Q: What does r2SCAN+rVV10 give for a Y atom (in C10H10Y; bonded to 10 C, and to 2 O of the surface) of the adsorbed product of the step O-H* + YCp3 → O-Y(C5H5)2* + CpH on SiO2(101) (α-cristobalite, single SiOH: 4.9 nm⁻²) (areal coverage of 0.61 per square nanometer) (remark: the product may have lower forms)?
A: The min. Y-C bond distance is 2.63 Å, the longest Y-C bond distance is 2.69 Å, the shortest adsorbate–surface Y–O distance is 2.20 Å, the longest adsorbate–surface Y–O bond is 2.44 Å and the perpendicular height above the outermost heavy atom of the adsorbate-free substrate is 1.4 Å.